Crystal, System, Functional, Remark, Result
amorphous In-Ga-Zn oxide (In:Ga:Zn = 1:3:6), "O vacancy holding one H (charge 0; as H on metal; the missing O was bonded to 2 In, 1 Ga and 1 Zn; nearest metals In at 1.9 Å, Zn at 2.0 Å, Ga at 2.6 Å, In at 2.6 Å and Zn at 3.0 Å)", LAK on r2SCAN geometries, not checked against measurements; a learned potential made the glass; this form is never the stable one in HSE06, "standard deviation of the complete electron paramagnetic resonance line shape from hyperfine coupling to indium, gallium and hydrogen nuclei 109.9 mT; standard deviation of the full EPR spectrum due to In, Ga and H hyperfine splittings excluding the largest-contributing nucleus 9.7 mT; spin delocalization (participation ratio, fraction of the ~150-atom cell) 0.036"
amorphous InGaZnO4 (cooled at 270 K/ps), O vacancy holding one H (charge 0; with one electron trapped on metals), r2SCAN meta-GGA, not checked against measurements; a learned potential made the glass; such forms are almost never the stable ones; some sites may ionize in a larger cell; some sites aren't minima in HSE06, "average overall EPR linewidth (standard deviation) from In, Ga and H hyperfine interactions for 11 sites 432.3 mT; SD of the complete ESR hyperfine pattern from In, Ga and H (minimum of 11 sites) 103.5 mT; σ of the entire EPR pattern (In, Ga and H hfs), max of 11 sites 729.2 mT; SD (1σ) of the rms width of the whole EPR hyperfine pattern (In, Ga and H nuclei, 11 sites) 207.5 mT"
amorphous Ga-Zn-O with Ga:Zn = 2:1, "O vacancy holding one H (charge 0; as H on metal; the missing O was bonded to 2 Ga and 1 Zn; nearest metals Ga at 1.9 Å, Ga at 2.0 Å, Zn at 2.1 Å, Ga at 2.6 Å and Zn at 3.1 Å)", r2SCAN meta-GGA, not checked against measurements; a learned potential made the glass; this form is never the stable one in HSE06, "standard deviation of the complete electron paramagnetic resonance line shape from hyperfine coupling to indium, gallium and hydrogen nuclei 86.3 mT; standard deviation of the full EPR spectrum due to In, Ga and H hyperfine splittings excluding the largest-contributing nucleus 5.9 mT; spin delocalization (participation ratio, fraction of the ~170-atom cell) 0.036"
amorphous Ga2O3 (a-Ga2O3), "O vacancy holding one H (charge 0; as H on metal; the missing O was bonded to 3 Ga; nearest metals Ga at 1.7 Å, Ga at 1.9 Å, Ga at 2.1 Å, Ga at 2.8 Å and Ga at 3.1 Å)", r2SCAN meta-GGA, not checked against measurements; a learned potential made the glass; this form is never the stable one in HSE06, "standard deviation of the complete electron paramagnetic resonance line shape from hyperfine coupling to indium, gallium and hydrogen nuclei 110.3 mT; standard deviation of the full EPR spectrum due to In, Ga and H hyperfine splittings excluding the largest-contributing nucleus 50.6 mT; spin delocalization (participation ratio, fraction of the ~180-atom cell) 0.042"
amorphous Ga-Zn-O with Ga:Zn = 5:1, interstitial H (charge 0; with a neutral H atom or a hole on O), HSE06 on r2SCAN geometries, not checked against measurements; a learned potential made the glass; such forms are almost never the stable ones, "average overall EPR linewidth (standard deviation) from In, Ga and H hyperfine interactions for 5 sites 21.2 mT; SD of the complete ESR hyperfine pattern from In, Ga and H (minimum of 5 sites) 20.3 mT; σ of the entire EPR pattern (In, Ga and H hfs), max of 5 sites 21.9 mT; SD (1σ) of the rms width of the whole EPR hyperfine pattern (In, Ga and H nuclei, 5 sites) 0.6 mT"
non-crystalline In–Ga–Zn oxide with [In]:[Ga]:[Zn] = 4:1:1, O vacancy (charge +1), r2SCAN meta-GGA, not checked against measurements; a learned potential made the glass; such forms are almost never the stable ones; most sites may ionize in a larger cell, "average overall EPR linewidth (standard deviation) from In, Ga and H hyperfine interactions for 11 sites 249.6 mT; SD of the complete ESR hyperfine pattern from In, Ga and H (minimum of 11 sites) 69.5 mT; σ of the entire EPR pattern (In, Ga and H hfs), max of 11 sites 637.1 mT; SD (1σ) of the rms width of the whole EPR hyperfine pattern (In, Ga and H nuclei, 11 sites) 156.3 mT"
amorphous In-Ga-O with In:Ga = 1:1, "O vacancy (charge +1; the missing O was bonded to 1 In and 2 Ga; nearest metals Ga at 1.7 Å, In at 1.9 Å, Ga at 2.5 Å, Ga at 3.3 Å and In at 3.4 Å)", r2SCAN meta-GGA, not checked against measurements; a learned potential made the glass; this form is never the stable one in HSE06, "standard deviation of the complete electron paramagnetic resonance line shape from hyperfine coupling to indium, gallium and hydrogen nuclei 214.0 mT; standard deviation of the full EPR spectrum due to In, Ga and H hyperfine splittings excluding the largest-contributing nucleus 33.3 mT; spin delocalization (participation ratio, fraction of the ~180-atom cell) 0.045"
amorphous Ga-Zn-O with Ga:Zn = 1:5, "O vacancy (charge +1; the missing O was bonded to 1 Ga and 2 Zn; nearest metals Ga at 1.8 Å, Zn at 2.0 Å, Zn at 2.7 Å, Zn at 2.8 Å and Zn at 2.8 Å)", HSE06 on r2SCAN geometries, not checked against measurements; a learned potential made the glass; this form is never the stable one in HSE06, "standard deviation of the complete electron paramagnetic resonance line shape from hyperfine coupling to indium, gallium and hydrogen nuclei 76.1 mT; standard deviation of the full EPR spectrum due to In, Ga and H hyperfine splittings excluding the largest-contributing nucleus 1.0 mT; spin delocalization (participation ratio, fraction of the ~150-atom cell) 0.037"
amorphous Ga-Zn-O with Ga:Zn = 1:1, "O vacancy holding one H (charge 0; as H on metal; the missing O was bonded to 1 Ga and 3 Zn; nearest metals Ga at 1.9 Å, Zn at 2.4 Å, Zn at 2.6 Å, Ga at 2.8 Å and Zn at 2.9 Å)", r2SCAN meta-GGA, not checked against measurements; a learned potential made the glass; this form is never the stable one in HSE06, "standard deviation of the complete electron paramagnetic resonance line shape from hyperfine coupling to indium, gallium and hydrogen nuclei 2.5 mT; standard deviation of the full EPR spectrum due to In, Ga and H hyperfine splittings excluding the largest-contributing nucleus 1.2 mT; spin delocalization (participation ratio, fraction of the ~160-atom cell) 0.050"
amorphous In-Ga-O with In:Ga = 1:5, "interstitial H (charge 0; as H on metal; nearest metals Ga at 2.1 Å, Ga at 2.2 Å, Ga at 2.9 Å, Ga at 2.9 Å and In at 3.1 Å)", HSE06 on r2SCAN geometries, not checked against measurements; a learned potential made the glass; the structure isn't a minimum in HSE06; this form is never the stable one in HSE06, "standard deviation of the complete electron paramagnetic resonance line shape from hyperfine coupling to indium, gallium and hydrogen nuclei 21.0 mT; standard deviation of the full EPR spectrum due to In, Ga and H hyperfine splittings excluding the largest-contributing nucleus 6.9 mT; spin delocalization (participation ratio, fraction of the ~180-atom cell) 0.019"
amorphous In-Ga-Zn oxide (In:Ga:Zn = 1:2:1), "interstitial H (charge 0; as H on metal; nearest metals Zn at 1.7 Å, Ga at 2.3 Å, Ga at 2.6 Å, Ga at 2.9 Å and Ga at 3.0 Å)", HSE06 on r2SCAN geometries, not checked against measurements; a learned potential made the glass; this form is never the stable one in HSE06, "standard deviation of the complete electron paramagnetic resonance line shape from hyperfine coupling to indium, gallium and hydrogen nuclei 19.7 mT; standard deviation of the full EPR spectrum due to In, Ga and H hyperfine splittings excluding the largest-contributing nucleus 3.7 mT; spin delocalization (participation ratio, fraction of the ~170-atom cell) 0.029"
amorphous In-Zn-O with In:Zn = 1:3, "interstitial H (charge 0; as H on metal; nearest metals Zn at 1.7 Å, Zn at 2.1 Å, Zn at 2.5 Å, Zn at 2.8 Å and Zn at 3.1 Å)", r2SCAN meta-GGA, not checked against measurements; a learned potential made the glass; the structure isn't a minimum in HSE06; this form is never the stable one in HSE06, "standard deviation of the complete electron paramagnetic resonance line shape from hyperfine coupling to indium, gallium and hydrogen nuclei 14.3 mT; standard deviation of the full EPR spectrum due to In, Ga and H hyperfine splittings excluding the largest-contributing nucleus 3.2 mT; spin delocalization (participation ratio, fraction of the ~150-atom cell) 0.056"
amorphous In-Ga oxide (In:Ga = 1:2), "O vacancy (charge +1; the missing O was bonded to 2 In and 1 Ga; nearest metals Ga at 1.7 Å, In at 2.0 Å, In at 2.3 Å, Ga at 3.4 Å and Ga at 3.4 Å)", r2SCAN meta-GGA, not checked against measurements; a learned potential made the glass; this form is never the stable one in HSE06, "standard deviation of the complete electron paramagnetic resonance line shape from hyperfine coupling to indium, gallium and hydrogen nuclei 144.0 mT; standard deviation of the full EPR spectrum due to In, Ga and H hyperfine splittings excluding the largest-contributing nucleus 55.6 mT; spin delocalization (participation ratio, fraction of the ~180-atom cell) 0.049"
amorphous In-Zn-O with In:Zn = 1:1, "O vacancy (charge +1; the missing O was bonded to 2 In and 2 Zn; nearest metals Zn at 1.9 Å, In at 2.0 Å, In at 2.1 Å, Zn at 2.3 Å and Zn at 3.1 Å)", LAK on r2SCAN geometries, not checked against measurements; a learned potential made the glass; it may ionize in a larger cell; this form is never the stable one in HSE06, "standard deviation of the complete electron paramagnetic resonance line shape from hyperfine coupling to indium, gallium and hydrogen nuclei 116.3 mT; standard deviation of the full EPR spectrum due to In, Ga and H hyperfine splittings excluding the largest-contributing nucleus 37.3 mT; spin delocalization (participation ratio, fraction of the ~160-atom cell) 0.098"
amorphous In-Zn-O with In:Zn = 1:2, "O vacancy holding one H (charge 0; as H on metal; the missing O was bonded to 3 Zn; nearest metals Zn at 1.6 Å, Zn at 1.7 Å, Zn at 2.8 Å, Zn at 3.1 Å and In at 3.2 Å)", LAK on r2SCAN geometries, not checked against measurements; a learned potential made the glass; this form is never the stable one in HSE06, "standard deviation of the complete electron paramagnetic resonance line shape from hyperfine coupling to indium, gallium and hydrogen nuclei 185.4 mT; standard deviation of the full EPR spectrum due to In, Ga and H hyperfine splittings excluding the largest-contributing nucleus 4.4 mT; spin delocalization (participation ratio, fraction of the ~160-atom cell) 0.050"
amorphous In-Ga-Zn oxide (In:Ga:Zn = 2:1:2), "O vacancy (charge +1; the missing O was bonded to 2 Ga and 1 Zn; nearest metals Ga at 1.6 Å, Ga at 1.9 Å, Zn at 2.1 Å, Zn at 3.0 Å and In at 3.2 Å)", r2SCAN meta-GGA, not checked against measurements; a learned potential made the glass; this form is never the stable one in HSE06, "standard deviation of the complete electron paramagnetic resonance line shape from hyperfine coupling to indium, gallium and hydrogen nuclei 41.4 mT; standard deviation of the full EPR spectrum due to In, Ga and H hyperfine splittings excluding the largest-contributing nucleus 15.3 mT; spin delocalization (participation ratio, fraction of the ~160-atom cell) 0.068"